First-principles data

According to PET-MAD-S 1.6 (machine-learned potential), a two-dimensional (2D) nanosheet of HfZrSn2S4Se4 has an E_mix (reference: HfSnS2Se2 and ZrSnS2Se2 sheets of the same type) of -0.886 meV/atom.
According to r²SCANh, Si2SnGe in P-4m2 has a theoretical maximum bandgap in the neighbourhood of the Fermi energy of 0.735 eV and a theoretical HOMO-LUMO gap of 0.735 eV.
At the r2SCAN meta-GGA level, Mn12Si3Ge in Pm-3m shows a theoretical VBM–CBM gap of 0.00 eV.
According to DFT (PBE), W-site Nb (Nb_W) in WTeO6 in R-3, rhombohedral (under +1% of biaxial strain in the (0001) plane (on the ordered crystal's own axes), 1 in 4) has a unit-cell parameter a of 5.223 Å, a c of 13.32 Å, a mean distance between the dopant and its 6 nearest neighbours of 1.964 Å and a change in average atomic volume of 1.027 %.
According to DFT-LDA, a (10-10)-oriented film of palladium (Pd) (about 9 Å thick, with Ru for the outermost Pd) has a DOS within ~0.2 eV of EF of 1.857 states/eV per atom.
At the PET-OMAD-S (machine-learned potential) level, copper indium telluride (CuInTe2) in C2/m, monoclinic shows a bulk elastic modulus of 62 GPa. Experimentally, CuInTe2 (chalcopyrite, I-42d) has a bulk modulus of 36 GPa.
At the r2SCAN meta-GGA level, the (11-20) facet of LaY3O6 in P3m1, trigonal (3.7 Å film) shows an ionisation energy of 4.66 eV.
At the r2SCAN meta-GGA level, WC-type NbN in P-6m2 (under -0.5% of biaxial strain in the (0001) plane) shows a DOS within ~0.4 eV of EF of 0.096 states/eV per atom.
According to DFT (PBEsol), the (001) surface of anhydrite (CaSO4) in Cmcm (7.0 Å film) has a surface energy σ of 0.35 J m⁻².
At the PET-MAD-S 1.6+D3(BJ) (machine-learned potential) level, InGaSe2 in R3m, rhombohedral shows a ΔHf of -0.65 eV atom⁻¹.
At the PW91 level, cubic strontium hafnate shows a theoretical VBM–CBM gap of 3.73 eV. In the lab, it shows a band gap of 6.1 eV (cubic perovskite).
At the HSE06@PBE level, the (010) facet of Al4P2AsSb in Cm, monoclinic (8.1 Å film) shows a theoretical minimum direct energy gap of 1.994 eV.